Task: estimate the ωB97X-D3(BJ) result for the first-order saddle point on the gas-phase ligand-exchange pathway from WH<sub>3</sub>Br<sub>2</sub> + SiH<sub>4</sub> to WH<sub>4</sub>Br + SiH<sub>3</sub>Br (doublet path).
Answer: Si-Br distance (forming bond) 2.61 Å and Si-Br Mayer bond order (forming bond) 0.48

Q: What does ωB97X-D3(BJ) give for the gas-phase ligand exchange SiBr4 + Al(N(CH3)2)3 → SiBr3N(CH3)2 + Al(N(CH3)2)2Br?
A: The Si-Br distance (reacting bond in the first reactant) is 2.18 Å, the Si-Br Mayer bond order (reacting bond in the first reactant) is 1.26, the Hirshfeld charge on the Si in the first reactant is 0.25 e, the Al-N distance (reacting bond in the second reactant) is 1.78 Å, the Al-N Mayer bond order (reacting bond in the second reactant) is 1.11 and the Hirshfeld charge on the Al in the second reactant is 0.58 e.